DFT results

Task: estimate the r2SCAN+rVV10 with independent particles and HSE06's gap, at 589 nm result for Au2IBr (space group Cmme) (gap: HSE06, wavelength: 589, thickness: 500).
Answer: real part of the refractive index at 589 nm (provided the direct gap exceeds the photon energy) 2.73 and Δn at 589 nm (for hν < direct E_g) 0.066

Q: What does r2SCAN with independent particles and HSE06's gap, at 589 nm give for Pb₂Hg₄CdF₁₀ (space group I4/mmm) (gap: HSE06, wavelength: 589, thickness: 500)?
A: The real part of the refractive index at 589 nm (provided the direct gap exceeds the photon energy) is 2.02 and the Δn at 589 nm (for hν < direct E_g) is 0.292.

Task: estimate the r2SCAN with independent particles and HSE06's gap, at 589 nm result for ZnSO4 (space group I-4) (gap: HSE06, wavelength: 589, thickness: 500).
Answer: real part of the refractive index at 589 nm (provided the direct gap exceeds the photon energy) 1.55 and Δn at 589 nm (for hν < direct E_g) 0.009

Q: What does r2SCAN+rVV10 with independent particles and HSE06's gap, at 589 nm give for MoO₃ (space group Pm) (gap: HSE06, wavelength: 589, thickness: 500)?
A: The real part of the refractive index at 589 nm (provided the direct gap exceeds the photon energy) is 2.42 and the Δn at 589 nm (for hν < direct E_g) is 0.118.

Task: estimate the r2SCAN with independent particles and G0W0's gap, at 589 nm result for tetragonal LiBO₂ (gap: G0W0, wavelength: 589, thickness: 500).
Answer: real part of the refractive index at 589 nm (provided the direct gap exceeds the photon energy) 1.61 and Δn at 589 nm (for hν < direct E_g) 0.008

Task: estimate the r2SCAN+rVV10 with independent particles and HSE06's gap, at 589 nm result for zincblende AlSb (gap: HSE06, wavelength: 589, thickness: 500).
Answer: real part of the refractive index at 589 nm (provided the direct gap exceeds the photon energy) 3.69 and Δn at 589 nm (for hν < direct E_g) 0.000

Task: estimate the r2SCAN+U with independent particles and HSE06's gap, at 589 nm result for V₂SiO₄ (space group Fd3̄m) (gap: HSE06, wavelength: 589, thickness: 500).
Answer: real part of the refractive index at 589 nm (provided the direct gap exceeds the photon energy) 2.13 and Δn at 589 nm (for hν < direct E_g) 0.022

Q: What does r2SCAN with independent particles and HSE06's gap, at 589 nm give for CaLa₂Cu₂O₆ (space group I4/mmm) (gap: HSE06, wavelength: 589, thickness: 500)?
A: The real part of the refractive index at 589 nm (provided the direct gap exceeds the photon energy) is 2.44 and the Δn at 589 nm (for hν < direct E_g) is 0.489.

Q: What does r2SCAN with independent particles and HSE06's gap, at 589 nm give for HgO (space group P42/ncm) (gap: HSE06, wavelength: 589, thickness: 500)?
A: The real part of the refractive index at 589 nm (provided the direct gap exceeds the photon energy) is 2.37 and the Δn at 589 nm (for hν < direct E_g) is 0.050.

Task: estimate the r2SCAN with independent particles and HSE06's gap, at 589 nm result for GePO₂F₅ (space group C2) (gap: HSE06, wavelength: 589, thickness: 500).
Answer: real part of the refractive index at 589 nm (provided the direct gap exceeds the photon energy) 1.42 and Δn at 589 nm (for hν < direct E_g) 0.037